Compound & Case & Method & Remark & Gibbs energy of the fourth transition state relative to the separated reactants (B-O forms, Si-B breaks, O-O breaks and 2 H transfers, 25 °C) [kJ/mol] \\
\hline
aqueous oxidation of the Si-B bond of SiH2(OH)-BH3⁻ (a cluster model of boron-doped silicon) by H2SO5 & 3 extra explicit H2O, preassociated etchant at 1 mol/L, multistep oxidation & ωB97M-V/C-PCM//B3LYP-D4 & this method missed its lab check; probably too high, as this functional overestimates saddles with a long O-O bond & 53.0 \\